Computed values

Compound & Theory & Length of the reacting Ti–Br bond in the first reactant [angstrom] & Mayer bond order of the reacting Ti-Br bond in the first reactant & Hirshfeld charge q_Ti in reactant 1 [e] & In–C bond length (reacting bond, second reactant) [angstrom] & Mayer bond order of the reacting In-C bond in the second reactant & Hirshfeld charge of the indium atom in the second reactant [e] \\
\hline
the gas-phase ligand exchange TiBr4 + In(CH3)3 → Ti(CH3)Br3 + In(CH3)2Br & ωB97X-D3(BJ) & 2.30 & 1.24 & 0.30 & 2.15 & 1.03 & 0.60 \\